MnPdPtAl (F-43m, no. 216)
functional: r²SCAN
N(EF): 0.34 per eV per atom

RhIr2O6 (P321)
functional: r²SCAN
volume: 10.4 Å^3/atom

MgFe3Rh4 (R-3m)
functional: r²SCAN
remark: metallic, and in good metals electrons carry most of the heat
bulk-to-shear modulus ratio: 1.86
P-wave velocity VP: 5.98 km s⁻¹
vt: 3.35 km s⁻¹
Debye velocity: 3.72 km s⁻¹
θD: 464 K
lower limit of lattice thermal conductivity: 1.2 W/m·K

Ag14InBi (P4/mmm, no. 123)
functional: r²SCAN
R(450 nm): 67 %
R(550 nm): 82 %
R(633 nm): 81 %
R(650 nm): 82 %